the reaction Ru(cyclo[CCHCHCHCH])(C2H5)(CO)2* → Ru(C2H5)(CO)2* + cyclo[CCHCHCHCH]* on Ru(10-15) | rev-vdW-DF2 | transition-state Ru–C bond length for the bond being broken: 2.62 angstrom | imaginary frequency of the transition state (magnitude, rigid slab): 78 cm⁻¹ | transition-state net Bader charge of the adsorbate: -1.00 e | ΔZPE‡ (forward): 0.10 eV
the reaction Ru(tmm)(CO)2* → Ru(tmm)(CO)* + CO* on Al-terminated RuAl(100), tmm: trimethylenemethane | rev-vdW-DF2 (remark: the barrier may be far too high, as the path may not begin at the reactant's lowest pose) | transition-state Ru–C bond length for the bond being broken: 2.77 angstrom | imaginary frequency of the transition state (magnitude, rigid slab): 69 cm⁻¹ | transition-state net Bader charge of the adsorbate: -3.08 e | ΔZPE‡ (forward): -0.02 eV